crystal; space group; method; net magnetic moment [μB per atom]
chromium(II) pyrophosphate; C2/m; r2SCAN+rVV10; 0.00
Sc3Pt2Cs3S10; Cm; r2SCAN+rVV10; 0.00
Li2Ni3Ge; R-3m; r²SCAN; 0.00
InMg3B; Pm-3m; r²SCAN; 0.00